Calculated properties

DFT-r2SCAN gives Ta$_3$Zr$_5$C$_4$ (No. 8) a mean distance from Ta to its 3 nearest neighbours of 2.164 Å and a mean distance from Zr to its 3 nearest neighbours of 2.307 Å. HSE06+D3 gives TaNb2Se6H3 (Cm) a mean distance from Ta to its 3 nearest neighbours of 1.965 Å and a mean distance from Nb to its 3 nearest neighbours of 1.954 Å.